CsTl2ZnF5 (space group I4/mcm)
functional: r2SCAN
E above hull: 43 meV atom⁻¹
atomization energy per atom: 3.54 eV per atom
theoretical density: 6.61 g/cm^3
spin-orbit-corrected formation energy per atom: -2.305 eV per atom